First-principles data

gaseous Fe(dmamp)3 (dmamp: 1-dimethylamino-2-methyl-2-propoxo) was studied in PBE0-D3(BJ), where its permanent electric dipole moment equals 0.33 D, its orbital energy of the HOMO equals -5.92 eV, its theoretical HOMO-LUMO energy gap equals 4.69 eV, its ZPE correction to the electronic energy equals 1577.6 kJ mol⁻¹, its absolute entropy at 298 K (standard state) equals 818 J/(mol K) and its wavenumber of the strongest IR-active mode in the harmonic approximation equals 3006 1/cm. Within ωB97M-V without VV10//ωB97X-D3(BJ), gaseous SiCl2(NEtMe) (name: dichloro(ethylmethylamido)silicon) is found to have a permanent electric dipole moment of 2.95 D. Within scalar-relativistic r2SCAN, a two-atom system of uncharged Si and Pd in free space (for the lowest state found, signed by the polarity of the palladium end) is found to have an electric dipole moment at an internuclear distance of 1.8 Å of -0.05 D and an electric dipole moment at an internuclear distance of 2 Å of 0.04 D. gaseous Cu(acac) (acac: acetylacetonate) was studied in ωB97X-D3(BJ), where its magnitude of the dipole moment equals 0.51 D. gaseous Ru(OAc)3 was studied in PBE0-D3(BJ), where its permanent electric dipole moment equals 0.13 D, its orbital energy of the HOMO equals -6.73 eV, its theoretical HOMO-LUMO energy gap equals 4.00 eV, its ZPE correction to the electronic energy equals 411.0 kJ mol⁻¹, its absolute entropy at 298 K (standard state) equals 522 J/(mol K) and its wavenumber of the strongest IR-active mode in the harmonic approximation equals 1540 1/cm. gaseous BCl2SiClF2 was studied in ωB97X-D3(BJ), where its magnitude of the dipole moment equals 1.27 D. gaseous ZrCpH2 (name: (cyclopentadienyl)dihydridozirconium) was studied in ωB97M-V without VV10//ωB97X-D3(BJ), where its permanent electric dipole moment equals 2.28 D. Within scalar-relativistic r2SCAN, an isolated pair of neutral Ba and Bi atoms (lowest electronic state found, positive if the Bi end is positive) is found to have an electric dipole moment at an internuclear distance of 1.5 Å of -4.63 D, an electric dipole moment at an internuclear distance of 1.6 Å of -1.54 D, an electric dipole moment at an internuclear distance of 1.8 Å of -1.79 D, an electric dipole moment at an internuclear distance of 2 Å of -2.40 D, an electric dipole moment at an internuclear distance of 2.2 Å of -5.07 D and an electric dipole moment at an internuclear distance of 2.4 Å of -6.99 D. gaseous MoHF5 was studied in ωB97X-D3(BJ), where its magnitude of the dipole moment equals 0.94 D. gaseous ZrCl4 was studied in PBE0-D3(BJ), where its dipole moment (magnitude) equals 0.00 D, its E(HOMO) equals -9.71 eV, its theoretical HOMO–LUMO energy gap equals 7.02 eV, its zero-point correction equals 13.0 kJ mol⁻¹ and its standard molar entropy S°_m(298 K) equals 363 J/(mol K). Within scalar-relativistic r2SCAN, an isolated pair of neutral Cu and Ba atoms (lowest electronic state found, positive if the Ba end is positive) is found to have an electric dipole moment at an internuclear distance of 1.3 Å of 6.26 D, an electric dipole moment at an internuclear distance of 1.4 Å of 6.49 D, an electric dipole moment at an internuclear distance of 1.5 Å of 6.62 D, an electric dipole moment at an internuclear distance of 1.6 Å of 6.68 D, an electric dipole moment at an internuclear distance of 1.8 Å of 6.78 D and an electric dipole moment at an internuclear distance of 2 Å of 6.90 D. gaseous HMe-amd (HMe-amd: N,N'-dimethylacetamidine) was studied in PBE0-D3(BJ), where its dipole moment (magnitude) equals 2.50 D, its E(HOMO) equals -6.17 eV, its theoretical HOMO–LUMO energy gap equals 5.91 eV, its zero-point correction equals 372.7 kJ mol⁻¹ and its standard molar entropy S°_m(298 K) equals 360 J/(mol K). gaseous Ir(SiH3)2(acac)(CO)2 (acac: acetylacetonate) was studied in ωB97X-D3(BJ), where its magnitude of the dipole moment equals 3.92 D. Within ωB97X-D3(BJ), gaseous MoH2(NH2)Cp(CO)2 (remark: a species has a lower, rearranged form) is found to have a magnitude of the dipole moment of 2.30 D. a two-atom system of uncharged Zr and Xe in free space (for the lowest state found, signed by the polarity of the xenon end) was studied in scalar-relativistic r2SCAN, where its electric dipole moment at an internuclear distance of 1.4 Å equals 0.14 D, its electric dipole moment at an internuclear distance of 1.5 Å equals -0.47 D, its electric dipole moment at an internuclear distance of 1.6 Å equals -0.43 D, its electric dipole moment at an internuclear distance of 1.8 Å equals 0.19 D, its electric dipole moment at an internuclear distance of 2 Å equals 0.76 D and its electric dipole moment at an internuclear distance of 2.2 Å equals 0.99 D. gaseous H2O was studied in PBE0-D3(BJ), where its dipole moment (magnitude) equals 1.86 D, its E(HOMO) equals -9.07 eV, its theoretical HOMO–LUMO energy gap equals 8.68 eV, its zero-point correction equals 56.7 kJ mol⁻¹ and its standard molar entropy S°_m(298 K) equals 189 J/(mol K).